DFT results

| Crystal | System | Functional | Remark | ΔH_298K for the reaction [eV] |
|---|---|---|---|---|
| decomposition reaction MoBr4(g) → Mo(s) + 2Br2(g) | - | ωB97M(2) with measured sublimation enthalpies | the same calculation in ωB97M-V missed its lab check | 2.36 |
| the reaction RuOF4(g) + (CH3)2NNH2(g) → Ru(s) + CF2O(g) + HCN(g) + 5/2 H2(g) + 1/2 N2(g) + 2 HF(g) | - | ωB97M(2) with measured sublimation enthalpies | the same calculation in ωB97M-V missed its lab check | -3.23 |
| net deposition reaction Ni(PF3)4 (g) + 2 SiH4 (g) -> NiSi2 (s) + 4 PF3 (g) + 4 H2 (g) | - | ωB97M(2) with measured sublimation enthalpies and rev-vdW-DF2's formation energy of the solid | the same calculation in ωB97M-V missed its lab check | 2.32 |
| reaction Co(CO)3(NO)(g) → Co(s) + CO2(g) + 2 CO(g) + 1/2 N2(g) | - | ωB97M-V with measured sublimation enthalpies | this method missed its lab check | -3.35 |
| the reaction RhH(PF3)4(g) + 1/8 (CH3)3CNH2(g) → Rh(s) + 4 PF3(g) + 1/2 CH4(g) + 1/8 NH3(g) | - | CCSD(T) with measured sublimation enthalpies | - | 1.60 |
| the reaction 3 IrCp(CO)2(g) + 5 SiH3CH3(g) → Ir3Si5(s) + 3 CpH(g) + 5/2 C2H4(g) + 6 CO(g) + 17/2 H2(g) | - | CCSD(T) with measured sublimation enthalpies and rev-vdW-DF2's formation energy of the solid | - | 0.93 |
| reaction Ta(CH3)3Cl2(g) + 3/2 Si2H6(g) → TaSi2(s) + SiCl2(g) + 3 H2(g) + 3 CH4(g) | - | ωB97M(2) with measured sublimation enthalpies and rev-vdW-DF2's formation energy of the solid | the same calculation in ωB97M-V missed its lab check | -2.91 |
| reaction Ni(acac)2(g) + SiH3CH3(g) → NiSi(s) + 1/2 CH2CCHCCH(g) + 3/2 CH3CCH(g) + 4 CO(g) + 6 H2(g) | acac: acetylacetonate | ωB97M(2) with measured sublimation enthalpies and rev-vdW-DF2's formation energy of the solid | the same calculation in ωB97M-V missed its lab check | 8.27 |
| reaction [RuCl2(CO)3]2(g) + 5/3 Si3H8(g) → Ru2Si3(s) + 2 SiCl2(g) + 6 CO(g) + 20/3 H2(g) | - | ωB97M(2) with measured sublimation enthalpies and rev-vdW-DF2's formation energy of the solid | the same calculation in ωB97M-V missed its lab check | 0.82 |
| the reaction 2 NiCp2(g) + SiHCl3(g) + 3 H2(g) → Ni2Si(s) + 4 CpH(g) + 3 HCl(g) | - | ωB97M-V with measured sublimation enthalpies and rev-vdW-DF2's formation energy of the solid | this method missed its lab check | -0.90 |
| reaction MoCl5(g) + Si2Cl6(g) + 11/2 H2(g) → MoSi2(s) + 11 HCl(g) | - | CCSD(T) with measured sublimation enthalpies and rev-vdW-DF2's formation energy of the solid | - | 1.61 |
| reaction Ti(CH3)2Cp2(g) + 3 Al(CH3)3(g) + 13/2 H2(g) → Al3Ti(s) + 2 CpH(g) + 11 CH4(g) | - | ωB97M(2) with measured sublimation enthalpies and rev-vdW-DF2's formation energy of the solid | the same calculation in ωB97M-V missed its lab check | -6.16 |